First-principles data

MgPtO3 [#161] was studied in r2SCAN meta-GGA, where its hole effective mass (harmonic mean over directions) equals 1.707 m₀.
Within r2SCAN meta-GGA, Cu2HgSiS2Se2 [#42] is found to have a hole effective mass (harmonic mean over directions) of 0.390 m₀.
La2GaSbTe6 [#8] was studied in r2SCAN+D3(BJ)-ATM (remark: doubtful: the gap is so narrow that the bands may be inverted), where its hole effective mass (harmonic mean over directions) equals 0.619 m₀.
Sn2Ge3SiN8 [#160] was studied in r2SCAN meta-GGA (remark: doubtful), where its hole effective mass (harmonic mean over directions) equals 1.461 m₀.
Within r2SCAN+rVV10, Sn2Ge2Se3Te [#6] is found to have a hole effective mass (harmonic mean over directions) of 0.357 m₀.
MgHgS2 [#122] was studied in TPSS, where its hole effective mass (harmonic mean over directions) equals 0.534 m₀.
Within r2SCAN meta-GGA, AgIn5S4Se4 [P-42m] is found to have a hole effective mass (harmonic mean over directions) of 0.976 m₀.
Within mBEEF, Y2OS2 [#72] is found to have a hole effective mass (harmonic mean over directions) of 0.546 m₀.
Au2HgGeS2Te2 [C2] was studied in DFT (PBEsol) (remark: doubtful), where its hole effective mass (harmonic mean over directions) equals 0.699 m₀.
InGaS2 [#140] was studied in LMBJ, where its hole effective mass (harmonic mean over directions) equals 0.553 m₀.
Al6P3As2Sb [#25] was studied in r2SCAN meta-GGA (remark: doubtful), where its hole effective mass (harmonic mean over directions) equals 0.388 m₀.
Within WC, PbHg2TeSSe [#4] is found to have a hole effective mass (harmonic mean over directions) of 1.142 m₀.
Within HLE16, MgGeO3 [#51] (remark: doubtful) is found to have a hole effective mass (harmonic mean over directions) of 3.283 m₀.
Within LAK, CsK2Au3Bi2 [#166] is found to have a hole effective mass (harmonic mean over directions) of 0.299 m₀.
Within r2SCAN meta-GGA, CaTlSbBr2Cl4 [#5] is found to have a hole effective mass (harmonic mean over directions) of 1.725 m₀, a max. Γ phonon freq. (computed cell) of 239.7 1/cm and an E_mix (ref. CaTlSbCl6 and CaTlSbBr6, both P312) of -0.987 meV atom⁻¹.
SrSc2ZrO6 [#164] was studied in r2SCAN meta-GGA, where its hole effective mass (harmonic mean over directions) equals 1.911 m₀, its isotropic shear modulus μ (Hill approximation) equals 53.84 GPa, its Young's modulus E in the Hill approximation equals 144.5 GPa, its elastic modulus C11 equals 212.8 GPa and its elastic modulus C12 equals 111.5 GPa.